Simulation summary

Calculations on gaseous Al2Me6⁺ (doublet, cation of: trimethylaluminium dimer) with ωB97X-D3(BJ) yield a lowest Al Hirshfeld atomic charge of 0.50 e, a maximum Hirshfeld partial charge among the Al atoms of 0.52 e, a minimum Hirshfeld partial charge on any one CH3 ligand of -0.13 e, a q$_{max}$ (Hirshfeld, single CH3 ligand) of 0.25 e, a lowest Hirshfeld spin population on a single Al atom of 0.00 and a most positive spin population of an individual aluminum atom from Hirshfeld analysis of 0.12.